Cu7Ag3 in No. 123, (101) slab, 11.2 Å film
functional: DFT-LDA
remark: doubtful
mean density of states in a window of roughly ±0.2 eV centred on EF: 0.271 states/eV per atom